Simulation summary

MgCO₃ (space group P321), neutral magnesium vacancy (site 1 of 2), 45 atoms/cell / r²SCAN / mean outward shift of the defect site's first shell of neighbours 0.135 Å / largest shift of a host atom 0.138 Å
Mn2CoPtNi2Al2 (space group P-4m2), neutral Mn-on-Co antisite, 32-atom cell / GGA-PBEsol (remark: doubtful) / mean outward shift of the defect site's first shell of neighbours 0.006 Å / largest shift of a host atom 0.070 Å
ScIn4GaN6 (space group Cm), neutral In vacancy (site 1 of 4), 36-atom cell / HSE / mean outward shift of the defect site's first shell of neighbours 0.222 Å / largest shift of a host atom 0.338 Å
HgMnO3 (space group R-3), neutral Hg vacancy, 40-atom cell / r²SCAN / mean outward shift of the defect site's first shell of neighbours 0.032 Å / largest shift of a host atom 0.320 Å
ScTiCu₄In₂ (space group P4/mmm), neutral indium vacancy (site 1 of 2), 32 atoms/cell / r²SCAN / mean outward shift of the defect site's first shell of neighbours -0.297 Å / largest shift of a host atom 0.298 Å
MnCrAlO₄ (space group Imma), neutral aluminum vacancy, 28 atoms/cell / r²SCAN / mean outward shift of the defect site's first shell of neighbours 0.254 Å / largest shift of a host atom 0.363 Å
SnGe14Si (space group R3m), neutral Ge vacancy (site 4 of 14), 48-atom cell / r²SCAN (remark: doubtful: a label or description may not fit the structure that was computed) / mean outward shift of the defect site's first shell of neighbours -0.585 Å / largest shift of a host atom 2.068 Å
ZrNi₄Cu (space group F4̄3m), neutral nickel vacancy, 24 atoms/cell / r²SCAN / mean outward shift of the defect site's first shell of neighbours -0.042 Å / largest shift of a host atom 0.051 Å
ordered Cs₁.₅Rb₀.₅CdPb (space group Pm), neutral cesium vacancy (site 3 of 3), 32 atoms/cell / r²SCAN / mean outward shift of the defect site's first shell of neighbours -0.068 Å / largest shift of a host atom 0.724 Å
Bi3Se3O (space group P63/m), neutral Bi vacancy, 28-atom cell / r²SCAN / mean outward shift of the defect site's first shell of neighbours 0.021 Å / largest shift of a host atom 0.189 Å
HfRuNiSi₂ (space group I4̄m2), neutral nickel antisite on the hafnium site, 25 atoms/cell / r²SCAN / mean outward shift of the defect site's first shell of neighbours 0.006 Å / largest shift of a host atom 0.089 Å
Y₅Ni₂Bi (space group Fmmm), neutral nickel antisite on the yttrium site (14-fold site), 32 atoms/cell / r²SCAN / mean outward shift of the defect site's first shell of neighbours -0.128 Å / largest shift of a host atom 0.326 Å
CdZn₅S₃Se₃ (space group R3), neutral zinc vacancy (site 2 of 3), 24 atoms/cell / r²SCAN / mean outward shift of the defect site's first shell of neighbours -0.113 Å / largest shift of a host atom 0.173 Å
Ga₆PAs₂Sb₃ (space group Cm), neutral antimony antisite on the arsenic site (site 2 of 2), 36 atoms/cell / r²SCAN / mean outward shift of the defect site's first shell of neighbours 0.131 Å / largest shift of a host atom 0.145 Å
ordered Sc₀.₄In₀.₄Ga₀.₂N (space group R3̄m), neutral scandium vacancy, 30 atoms/cell / r²SCAN / mean outward shift of the defect site's first shell of neighbours 0.147 Å / largest shift of a host atom 0.164 Å
YNi₂B₂C (space group I4/mmm), neutral carbon vacancy, 30 atoms/cell / r²SCAN / mean outward shift of the defect site's first shell of neighbours 0.158 Å / largest shift of a host atom 0.158 Å
TaNb₂WS₈ (space group P6̄m2), neutral tantalum vacancy, 48 atoms/cell / r²SCAN+D3(BJ) / mean outward shift of the defect site's first shell of neighbours 0.051 Å / largest shift of a host atom 0.070 Å
Ta2Pd9Ga (space group P4/mmm), neutral Ta vacancy, 24-atom cell / r²SCAN / mean outward shift of the defect site's first shell of neighbours 0.003 Å / largest shift of a host atom 0.210 Å
Ga6AlAs4Sb3 (space group Cm), neutral Sb vacancy (site 3 of 3), 42-atom cell / GGA-PBEsol / mean outward shift of the defect site's first shell of neighbours -0.360 Å / largest shift of a host atom 0.582 Å
ordered Sr₀.₇₅Ca₀.₂₅Al₂ (space group P3m1), neutral aluminum vacancy (site 1 of 4), 36 atoms/cell / r²SCAN / mean outward shift of the defect site's first shell of neighbours 0.051 Å / largest shift of a host atom 0.088 Å
IrInO₄ (space group I4₁md), neutral iridium antisite on the indium site, 24 atoms/cell / r²SCAN / mean outward shift of the defect site's first shell of neighbours -0.124 Å / largest shift of a host atom 0.153 Å
TiMoSi (space group Pnma), neutral molybdenum antisite on the titanium site, 24 atoms/cell / r²SCAN / mean outward shift of the defect site's first shell of neighbours -0.007 Å / largest shift of a host atom 0.022 Å
Ba2CdTeO6 (space group Fm-3m), neutral Ba vacancy, 30-atom cell / r²SCAN / mean outward shift of the defect site's first shell of neighbours 0.076 Å / largest shift of a host atom 0.117 Å
InGaAl4Sb6 (space group Pm), neutral In vacancy, 48-atom cell / r²SCAN / mean outward shift of the defect site's first shell of neighbours -0.367 Å / largest shift of a host atom 0.476 Å